Formula  Space group  Method  Result
Fe4(P4O13)(PO4)(P2O7)  P-1  r2SCAN+U  volume per atom 12.7 Å3/atom
Ca23Hf4NiO32  Cmmm, #65  r²SCAN  crystallographic density Dx 4.29 g/cm³; energy above the lowest-energy combination of other phases 30 meV per atom; cohesive energy per atom 6.08 eV/atom
Fe13Ge3  Pm-3m, #221  r²SCAN  average vacancy-set energy 0.92 eV
Al3BiCu4O32S8  C2/m, #12  r2SCANh  calculated band gap with SOC 2.65 eV; crystallographic density Dx 3.44 g/cm³; energy above the lowest-energy combination of other phases 73 meV per atom